dissociative (e,2e) reaction of gas-phase MoOS2 leading to neutral MoOS and the S⁺ ion; CCSD(T)//ωB97X-D3(BJ) (remark: not checked against measurements; some of this molecule's thresholds have a large triples correction); thermochemical threshold at 0 K: 14.53 eV